DFT results

| formula | case | functional | remark | result |
|---|---|---|---|---|
| dissociation of LaCl$_3$(NH$_3$)⁻ into LaCl$_2$(NH$_3$)⁻ and Cl in the gas phase | - | ωB97M-V//ωB97X-D3(BJ) | not checked against measurements | D(0 K) 5.42 eV |
| 2×1 reconstruction of the Si$_{0.5}$Ge$_{0.5}$ (100) surface terminated with one hydrogen per dimerized atom | reaction BuSH → SBu* + H* (by S-H scission, opening one of the surface's Si-Ge bonds; BuSH = butanethiol), 1.22 nm² surface unit cell | ωB97M-V//r2SCAN+rVV10 | not checked against measurements; one random arrangement of the alloy | final-state energy with products adsorbed, relative to reactants at infinite separation -0.81 eV |